Calculated properties

the reaction CH3C(O)CHC(CH2)O* → CH2C(O)CHC(CH2)O* + H* on Si-terminated PtSi(011) (axes b < a < c)
functional: rev-vdW-DF2
remark: the barrier may be too low, as DFT didn't follow the whole path
transition-state C–H bond length for the bond being broken: 1.91 angstrom
imaginary frequency of the transition state (magnitude, rigid slab): 65 cm-1
Q_ads^TS (Bader, net): -2.00 e
E_ZPE(TS) − E_ZPE(IS): -0.11 eV

bismuth atom replacing selenium in a free-standing 2H-MoSe2 monolayer
functional: rev-vdW-DF2
lowest-energy charge state for a mid-gap Fermi level: -1 e

one Al atom filling a monovacancy 3.0 Å beneath the Mo(100) surface
functional: r2SCAN+rVV10 on rescaled rev-vdW-DF2 geometries
remark: the same calculation in rev-vdW-DF2 missed its lab check on pure metals
Al-for-Mo substitution energy vs. solid aluminum and molybdenum: -0.70 eV
segregation energy relative to the equivalent site 4.6 Å below the surface (negative if this site is favored): -0.55 eV

RuLaSi2 in P21/m, #11, r2SCAN structure, axes b < a < c
functional: r2SCAN + Boltzmann transport with a constant mean free path
remark: this method missed its lab check
1/(e·abs(mean R_H)) at 295 K: 3.37 ×10²² cm⁻³
Hall-effect mobility at 295 K per nm of carrier mean free path: 0.894 cm² V⁻¹ s⁻¹

aqueous cleavage of the Si-B bond of SiH2(OH)-BH3⁻ (a cluster model of boron-doped silicon) by F⁻, 3 further explicit waters, etchant at 1 mol/L, direct path with no adduct
functional: ωB97M-V/C-PCM//B3LYP-D4
remark: this method missed its lab check; continuum solvation is poor at so high a charge
Gibbs free energy barrier at 25 °C (largest rise from the reactants or any preceding minimum): 159.3 kJ mol⁻¹
log10 of the pseudo-first-order Eyring rate constant per bond in s⁻¹ at 25 °C and 1 mol/L etchant: -15.1

gaseous BO, name: boron monoxide
functional: ωB97M-V//ωB97X-D3(BJ)
contribution of boron 2s atomic orbitals to the molecular orbital that loses an electron on vertical ionization: 60 %
contribution of boron 2p atomic orbitals to the molecular orbital that loses an electron on vertical ionization: 25 %
contribution of oxygen 2p atomic orbitals to the molecular orbital that loses an electron on vertical ionization: 10 %
share of the vertical-ionization hole orbital not accounted for by the isolated atoms' occupied shells: 6 %
RMS radius of the vertically ionized orbital: 1.1 angstrom

gaseous CF3C(O)CH2
functional: ωB97M-V//ωB97X-D3(BJ)
remark: not checked against measurements
adiabatic electron affinity (AEA): 2.55 eV

Rh2LaGe2 in I4/mmm, #139, r2SCAN structure
functional: LAK
ballistic conductance per unit area across the (001) plane: 0.565 ×10¹⁵ S/m²
ballistic conductance per unit area across the (100) plane: 0.355 ×10¹⁵ S/m²
ballistic conductance per unit area across the (110) plane: 0.349 ×10¹⁵ S/m²
ballistic conductance per unit area across the (101) plane: 0.407 ×10¹⁵ S/m²
ballistic conductance per unit area across the (111) plane: 0.382 ×10¹⁵ S/m²

(101)-oriented α-cristobalite SiO2 with 4.9 × 10¹⁴ surface NH2 groups/cm², surface Si atom (bonded to 4 O; 2.4 Å below the surface's top heavy atom; one of 4 alike)
functional: r2SCAN ΔSCF on r2SCAN+rVV10 geometries
remark: its lab check passed, but had no case like this; one of several forms of this termination; the surface is metastable, as it has a lower form
Si 2p3/2 ionization potential (IP, relative to vacuum, aligned to one experimental line): 107.11 eV
Si 2p3/2 core-level shift with respect to the substrate line: 0.09 eV
initial-state contribution to the Si 2p3/2 core-level shift relative to the substrate peak: 0.06 eV
final-state term of ΔE_B(Si 2p3/2) relative to the substrate peak: 0.03 eV

unpassivated Rh(111) surface, reaction N2H4 → NH2* + NH2* (dissociative adsorption), 0.99 nm² cell
functional: r2SCAN+rVV10
remark: r2SCAN+rVV10's magnetism here may be an artefact
d(N–N) at the TS (bond cleaved): 2.05 angstrom
lower bound on the TS imaginary frequency: 274 cm-1

amorphous In-Zn-O with In:Zn = 1:2, In atom (bonded to 5 O; to 6 O without the defect; 2.56 Å from the defect) at an O vacancy (charge +2; the missing O was bonded to 2 In and 2 Zn; nearest metals In at 2.2 Å, Zn at 2.3 Å, Zn at 2.4 Å, In at 2.6 Å and Zn at 3.4 Å)
functional: LAK on r2SCAN geometries
remark: such values missed their lab check, which had only other elements; a learned potential made the glass; includes a lasting rearrangement of the glass
QCC C_Q for In-115: -217 MHz

hydrolysis of the Si–Ge bond in the SiGe cluster model Si(GeH3)3-GeH3 by H2O in aqueous solution, 3 further explicit waters, in pure water, direct path with no adduct
functional: ωB97M-V/SMD//B3LYP-D4
remark: this method missed its lab check
ΔG of the reactant complex vs. separated reactants (25 °C): 20.0 kJ mol⁻¹
ΔG(INT) relative to isolated reactants (bond cleaved, new group on central atom, T = 25 °C): 112.9 kJ mol⁻¹
TS2 free energy vs. free reactants (2 H transfers, 25 °C): 116.4 kJ mol⁻¹
relative free energy of the product complex (PC) at 25 °C, with the sum of the isolated reactants set to zero: -13.0 kJ mol⁻¹

tetragonal (P42/nmc) Hf0.5Zr0.5O2 with La on 6.25% of the cation sites, Ge on 3.12% of the cation sites and compensating vacancies on 1.56% of the O sites, stress-free, one quasi-random Zr15Hf14La2GeO63 cell
functional: r2SCAN+rVV10
effective coordination of La atoms: 7.8
average bond length l_av of La: 2.428 angstrom
effective coordination of Hf atoms: 6.7
average bond length l_av of Hf: 2.142 angstrom
effective coordination of Zr atoms: 6.5
average bond length l_av of Zr: 2.145 angstrom

WSi2 in I4/mmm, #139, migration of the Ti interstitial
functional: DFT (r2SCAN)
local magnetic moment on Ti in the transition state: 0.0 μB
V_rel (saddle point): 26.0 Å^3
shortest Ti–Si separation in the transition-state geometry: 2.08 angstrom
shortest Ti–W separation in the transition-state geometry: 2.45 angstrom

scandium-doped wurtzite GaN (50% of cation sites), (0001) film at -2% biaxial strain, one quasi-random Ga24Sc24N48 cell
functional: r2SCAN+rVV10
average Born effective charge of Ga perpendicular to the c axis: 2.74 e
mean c-axis Born effective charge of Ga: 2.84 e
average Born effective charge of Sc perpendicular to the c axis: 3.07 e
mean c-axis Born effective charge of Sc: 3.24 e
average Born effective charge of N perpendicular to the c axis: -2.90 e
mean c-axis Born effective charge of N: -3.04 e

aqueous Si-Br bond hydrolysis in the halogen-etched Si model cluster SiH2(SiH3)-Br, 3 further explicit waters, in pure water, associative path
functional: ωB97M-V/SMD//B3LYP-D4
remark: this method missed its lab check
ΔG of the reactant complex vs. separated reactants (25 °C): 23.9 kJ mol⁻¹
Gibbs energy of the addition intermediate at 25 °C measured from the isolated reactants: 8.4 kJ mol⁻¹
relative free energy of the product complex (PC) at 25 °C, with the sum of the isolated reactants set to zero: -11.2 kJ mol⁻¹

isolated neutral H–Se diatomic system, lowest electronic state found, head-on collision, by centre-of-mass energy
functional: scalar-relativistic ωB97M-V
remark: not checked against measurements
minimum internuclear distance at a collision energy of 1 eV: 1.036 angstrom
minimum internuclear distance at a collision energy of 3 eV: 0.978 angstrom
minimum internuclear distance at a collision energy of 10 eV: 0.852 angstrom
minimum internuclear distance at a collision energy of 30 eV: 0.681 angstrom
minimum internuclear distance at a collision energy of 100 eV: 0.4622 angstrom
minimum internuclear distance at a collision energy of 300 eV: 0.2948 angstrom

zinc-blende GaP in F-43m, W on Ga's site, charge -1, no free-carrier scattering
functional: r2SCAN + T-matrix and Boltzmann transport
remark: this method missed its lab check on dopants that give free carriers; the defect's scattering is probably a little low
lattice thermal conductivity at 300 K for a defect concentration of 1 × 10¹⁷ cm⁻³: 103 W/m-K
κ_L at 300 K with 1 × 10¹⁸ defects/cm³: 100 W/m-K
lattice thermal conductivity κ_l (300 K, 1e19 defects/cm³): 79.7 W/m-K
κ_L at 300 K with 1 × 10²⁰ defects/cm³: 41.1 W/m-K
lattice part of the thermal conductivity at 300 K with 1 × 10²¹ defects per cm³: 15.9 W/m-K

amorphous In-Ga-O with In:Ga = 1:5, O vacancy (charge +1; the missing O was bonded to 3 Ga; nearest metals Ga at 1.5 Å, Ga at 1.9 Å, Ga at 2.1 Å, Ga at 3.2 Å and Ga at 3.5 Å)
functional: DFT (r2SCAN)
remark: not checked against measurements; a learned potential made the glass; this form is never the stable one in HSE06
overall ESR hyperfine broadening from In, Ga and H nuclei (standard deviation σ): 86.8 mT
root-mean-square width of the entire electron spin resonance spectrum arising from indium, gallium and hydrogen hyperfine interactions (neglecting the nucleus that broadens it most): 15.4 mT
spin-density participation ratio normalised to a cell of about 180 atoms: 0.035

YAG (Al5Y3O12), point defect Na_Al, on the 16a site with 6 O neighbours at a mean 1.92 Å, in the growth that favours it most, with chemical potentials relative to the elements of -2.21 eV for Na and -6.85 eV for Al
functional: r2SCAN with HSE06 band edges
remark: not checked against measurements
E_f(q = 0, E_F = E_VBM): 5.21 eV

CH2CN on the Si-terminated IrSi(011) surface (axes b < a < c)
functional: rev-vdW-DF2
remark: this method missed its lab check
energy of formation from CH4(g), NH3(g) and H2(g): 2.57 eV

loss of Cl⁻ from HfCl4 on gas-phase electron attachment to leave neutral HfCl3
functional: ωB97M-V//ωB97X-D3(BJ)
remark: not checked against measurements
minimum energy thermochemically required for the reaction at 0 K: 1.64 eV

ruthenium (0001) bearing a complete H adlayer in the fcc positions, C atom (in C2H3; bonded to H and C, and to 3 Ru of the surface) of reacted C2H2 (turned into C2H3 (with H from the slab, on Ru)), coverage 0.99 per nm²
functional: r2SCAN+rVV10
remark: other products may be lower
C–H bond length: 1.14 angstrom
internuclear distance of the carbon-carbon bond: 1.40 angstrom
shortest C–Ru_surf bond distance: 2.01 angstrom
longest C–Ru(surf) bond length: 2.30 angstrom
z − z(top heavy atom of the adsorbate-free surface): 1.6 angstrom

amorphous InGaZnO_x (In/Ga/Zn molar ratio 2/1/1), O atom (neighbours Zn at 1.93 Å (which has 4 O), In at 2.09 Å (4 O), In at 2.29 Å (5 O), Zn at 2.42 Å (5 O); 2.71 Å from the defect) at an O vacancy (charge +2; the missing O was bonded to 2 In and 1 Ga; nearest metals In at 2.2 Å, Ga at 2.7 Å, Zn at 2.7 Å, In at 2.7 Å and Zn at 3.0 Å)
functional: HSE06 on r2SCAN geometries
remark: such values missed their lab check; a learned potential made the glass
¹⁷O quadrupolar coupling constant C_Q: -5.69 MHz
quadrupolar asymmetry parameter η_Q: 0.73

atomic O adsorbed on TiN(111), with a full layer of NH in the places of the next N, coverage 1.08 per nm²
functional: rev-vdW-DF2
remark: an idealized termination; a bond of the surface opens
shortest bond from adsorbate O to surface Ti: 1.65 angstrom

AlH3Cl adspecies on the Al termination of CuAl2(001) (theta phase)
functional: r2SCAN+rVV10//rev-vdW-DF2
remark: the same calculation in rev-vdW-DF2 missed its lab check
formation energy w.r.t. Al(s) + HCl(g) + H2(g): -2.61 eV

MgO in Fm-3m, #225, N_O–H_i pair, in its lowest form at each charge
functional: DD-r2SCAN
remark: not checked against measurements
V_rel (q = 0): 5.2 Å^3
rate of change of formation energy with (001) in-plane biaxial tensile strain at charge 0: -82 meV/%
strain derivative of the defect formation energy for uniaxial stress along [110] (tensile strain positive), charge state 0, minimum over defect orientations: -57 meV/%
rate of change of the formation energy with uniaxial-stress tensile strain along [110], q = 0, highest value over orientations: -20 meV/%

amorphous InGaZnO4 with 6.9 OH per 100 Å² of surface, reaction O-H* + Ru(EtCp)2 → O-Ru(EtCp)* + EtCpH (Ru(EtCp)2 = bis(ethylcyclopentadienyl)ruthenium) at a full inhibitor layer of (dimethylamino)trimethylsilane (bound by SiMe3(NMe2) + H* → SiC3H9* + C2H7N; 3.4 per nm²), less one molecule per cell,, 1.16 nm² cell
functional: r2SCAN+rVV10
remark: one patch of a glass that a learned potential made; the slab has a lower form
net Bader charge of the reacting O atom at the TS: -1.20 e
net Bader charge of the reacting H atom at the TS: 0.32 e
net Bader charge of the reacting Ru atom at the TS: 0.78 e
net Bader charge of the reacting C atom at the TS: -0.30 e

pristine β-Si3N4(0001), band of the rock of CH2 bonded to C and N (mixed with the rock of CH3 bonded to C; 3 modes per cell) at the reacting site after the step Hf(NEtMe)4 → Hf(NEtMe)3* + NEtMe*, 1.5 nm² cell
functional: DFT-PBEsol
remark: not checked against measurements; the product may have lower forms
IR intensity per cell with the field normal to the surface: 2.4 km/mol

Cu2O(100) with 5.6 bridging OH per nm² (a model of copper's native oxide), reaction O-H* + Hf(NMe2)4 → O-Hf(NMe2)3* + HNMe2 (Hf(NMe2)4 = tetrakis(dimethylamido)hafnium) at a full inhibitor layer of aniline (bound by aniline + OH* → C6H6N* + H2O; 4.2 per nm²), less one molecule per cell,, 1.43 nm² cell, gas at 10 Pa
functional: transition-state theory on r2SCAN+rVV10
remark: not checked against measurements; with estimated vibrations
activation energy for reaction out of the adsorbed state from the Arrhenius equation at 250 °C: 1.44 eV
log10 of the first-order pre-exponential factor for reaction of the adsorbed species in s⁻¹ at 250 °C: 8.8
log10 of the surface reaction rate constant relative to the adsorbed state, k in s⁻¹, T = 250 °C: -5.1
log10(k_−1/s⁻¹) for the reverse step at 250 °C: 8.1
log10 of the reactive sticking probability at 250 °C: -16.4

adsorbed Al(CH3)3F on W(110)
functional: rev-vdW-DF2
remark: a pose with a barely broken bond is lower; some starts fell apart, so it may be short-lived
shortest Al–W bond length between adsorbate and surface: 3.06 angstrom
shortest C–W bond length between adsorbate and surface: 2.40 angstrom
shortest H–W bond length between adsorbate and surface: 2.10 angstrom
shortest F–W bond length between adsorbate and surface: 2.15 angstrom
longest intra-adsorbate Al-C bond length: 2.05 angstrom
d(C–H) in the adsorbate: 1.14 angstrom

Ge(111) with one Cl on each top Ge atom, etch step (*Ge)2GeCl2 + HCl(g) → (*Ge)GeCl3 + *GeH (HCl breaking the Ge-Ge back bond; once the site has reacted with 1 HCl), 1.25 nm² cell
functional: r2SCAN+rVV10
remark: includes the strain of a crowded layer; other bonds change too; the saddle covers only a later part of the step
zero-point energy correction to the activation barrier, relative to the adsorbed state: -0.10 eV
zero-point contribution to the energy of the transition state above the separated reactants: -0.07 eV